Simulation summary

Formula & Symmetry & System & Method & Remark & Result \\
\hline
Ge₃Ga₃Sb₃SeS₂ & P31m & -2% uniaxial strain along [11-20] & r²SCAN+D3(BJ) & - & lattice constant c 8.036 Å; density 4.957 g/cm³; mean distance to the nearest neighbour 2.451 Å; shortest distance from Sb to its first shell of neighbours 2.578 Å; longest distance from Sb to its first shell of neighbours 2.593 Å; mean transverse strain 0.659 % \\
CuIn & P63/mmc & +1.5% uniaxial strain along [1-100] & r2SCAN & doubtful: the k-mesh, or the interpolation on it, may be too coarse & lattice constant c 4.918 Å; shortest distance from Cu to its first shell of neighbours 2.459 Å \\
Mg4YSc3Ir2 & Amm2 & - & r2SCAN & doubtful: two programs disagree under PBEsol & lattice constant c 21.32 Å \\
MnOsAl & P4/nmm & +1% uniaxial strain along [100] & r2SCAN & - & lattice constant c 9.318 Å; density 11.99 g/cm³; mean distance to the nearest neighbour 2.498 Å; shortest distance from Al to its first shell of neighbours 2.494 Å; longest distance from Al to its first shell of neighbours 2.861 Å; mean transverse strain -0.334 % \\